Calculated properties

crystal & symmetry & case & theory & result \\
\hline
Cd1 Te4 Zn3 & P$\bar{4}$m2 & (001) biaxial strain, ε = -1.6% & PBEsol & lowest optical phonon at the zone centre (negative if imaginary) 35.38 cm⁻¹ \\
rhombohedral aluminum carbide & - & strained +5.4% in shear between [0001] and [11$\bar{2}$0] & MACE-MPA-0+D3(BJ) (machine-learned potential) & lowest optical phonon at the zone centre (negative if imaginary) 157.0 cm⁻¹ \\
Mg2 O4 Sn1 Zn1 & Pmm2 & - & r2SCAN & lowest optical phonon at the zone centre (negative if imaginary) 97.97 cm⁻¹; mean electronic relative permittivity 5.233; long-wavelength refractive index (mean over directions) 2.288 \\
ilmenite CdSnO3 & R-3 & - & PBEsol & lowest optical phonon at the zone centre (negative if imaginary) 102.7 cm⁻¹; mean lattice thermal conductivity at 300 K 7.394 W/(m K); lattice thermal conductivity across the c axis at 300 K 8.245 W/(m K); lattice thermal conductivity along the c axis at 300 K 5.692 W/(m K); mean lattice thermal conductivity at 300 K with a single isotope of each element 7.490 W/(m K) \\
Ge1 Hg1 Sb2 & R$\bar{3}$m & using the InGeSb$_2$ cell parameters & r2SCAN & lowest optical phonon at the zone centre (negative if imaginary) 67.95 cm⁻¹ \\
Al1 Au2 Ga1 Se4 & I$\bar{4}$2m & - & r2SCAN & lowest optical phonon at the zone centre (negative if imaginary) -38.97 cm⁻¹ \\
Au2 K1 P1 Se4 & I222 & - & PBEsol & lowest optical phonon at the zone centre (negative if imaginary) 15.49 cm⁻¹ \\
Cu3Al & I4/mmm & - & SG4 & lowest optical phonon at the zone centre (negative if imaginary) 155.8 cm⁻¹ \\
Mo1 Se2 Te2 W1 & P$\bar{6}$m2 & - & rVV10 & lowest optical phonon at the zone centre (negative if imaginary) 21.62 cm⁻¹ \\
Al1 Rh2 Zn1 & Fm$\bar{3}$m & -1% [001] uniaxial strain & LDA & lowest optical phonon at the zone centre (negative if imaginary) 203.6 cm⁻¹ \\
Ga1 Mg3 O6 Sc1 & R3m & - & r2SCAN & lowest optical phonon at the zone centre (negative if imaginary) 78.93 cm⁻¹; mean electronic relative permittivity 3.329; long-wavelength refractive index (mean over directions) 1.825; birefringence (extraordinary less ordinary index) -0.060 \\
sodium thiophosphate (Na$_3$PS$_4$) & Pmn2$_1$ & - & r2SCAN & lowest optical phonon at the zone centre (negative if imaginary) 34.39 cm⁻¹ \\
Cd1 Mg3 S2 Te2 & Pm & under biaxial strain of +1.5% in the (001) plane, other dimensions fixed & PBEsol & lowest optical phonon at the zone centre (negative if imaginary) 40.53 cm⁻¹ \\
indium monosulfide (InS) & I4/mmm & - & PBEsol & lowest optical phonon at the zone centre (negative if imaginary) 64.07 cm⁻¹ \\
carbon disulfide (CS$_2$) & Cmce & pressurized to 6 GPa & r²SCAN+D3(BJ) & lowest optical phonon at the zone centre (negative if imaginary) 82.98 cm⁻¹ \\
Ag2 Cs1 Rb1 S2 & P4mm & - & HSE06 & lowest optical phonon at the zone centre (negative if imaginary) 50.48 cm⁻¹ \\